Computed values

compound; case; theory; remark; ¹⁷⁷Hf isotropic hyperfine parameter a_iso [MHz]; axial part (A∥ − A_iso)/2 of the ¹⁷⁷Hf hyperfine tensor [MHz]
baddeleyite-type hafnium oxide; Hf self-interstitial, charge -1, spin 1/2, about C1 symmetry, nucleus: Hf with 7 O at 2.03 to 2.27 Å, 5.09 Å from the atom with the most spin; HSE06; "hardly checked against measurements for such a metal; the orbital term is left out, and may be large; the isotropic part lacks core polarization"; 11.1; -0.32